[rev-vdW-DF2] SiH3CH3 adsorbed on Si/Ti-terminated Ti5Si3(0001) (remark: the program warned about an electronic state): nearest surface Ti distance from adsorbate Si = 2.61 Å, nearest surface Ti distance from adsorbate H = 1.85 Å, C–H bond length in the adsorbate = 1.10 Å, C–Si bond length in the adsorbate = 1.88 Å, Si–H bond length in the adsorbate = 1.66 Å
[RPBE] Si2H6 adsorbed on a bare TiSi2 (C54) (001) slab, molecular adsorbate, areal density 0.64 nm⁻² (remark: may include a relaxation of the slab itself; partly dissociated, with a bond stretched by over 18%; the thin slab distorts; the surface is metastable, as it has a lower form; at best metastable, as a reacted form is lower in r2SCAN+rVV10): minimum Si-Ti distance between adsorbate Si and surface Ti = 2.62 Å